DFT results

Within ωB97M-V/C-PCM//B3LYP-D4 with no outer waters, the complexation of aqueous TaO(OH)$_{3}$(H$_{2}$O)$_{2}$ by C$_{10}$H$_{16}$N$_{2}$O$_{8}$ to form Ta(C$_{10}$H$_{12}$N$_{2}$O$_{8}$)(OH)(H$_{2}$O) plus 4 H$_{2}$O (ligand, in any protonation state: ethylenediaminetetraacetate) (remark: not checked against measurements, and ωB97M-V/SMD's mean absolute error on binding constants is 8.1 log units) is found to have a logarithmic equilibrium constant log K at 25 °C of 25.8.